Calculated properties

Formula & Symmetry & System & Theory & Remark & Bulk modulus B [GPa] \\
\hline
trigonal ZnCd2S2Te & P3m1 & - & Stillinger-Weber (force field) & - & 68 \\
orthorhombic LiSb3O4Cl2 & Amm2 & - & PBEsol & - & 56 \\
cubic InCoZrMg & F-43m & keeping the MgZrIrIn lattice & optB86b-vdW & - & 85 \\
cubic GaNiW4S8 & F-43m & - & GFN1-xTB (tight binding) & - & 115 \\
tetragonal Ru4VTi3 & P4/mmm & - & MACE-MPA-0 (machine-learned potential) & - & 240 \\
Mg2RuIn & P63/mmc & - & PET-OMAD-S (machine-learned potential) & - & 83 \\
tetragonal Ga5ZnRu4 & P4/mmm & - & HSE06 & - & 185 \\
cubic Li7Zn & Fm-3m & - & BEEF-vdW & - & 22 \\
monoclinic Cd3SbI3 & Pm & - & MACE-MPA-0 (machine-learned potential) & - & 11 \\
trigonal ZnCd2S3 & P3m1 & - & PBEsol & - & 65 \\
Ti8Fe6IrRh & I4/mmm & - & r2SCAN & doubtful & 124 \\
cubic Fe3Mo & Pm-3m & - & r2SCAN & doubtful & 214 \\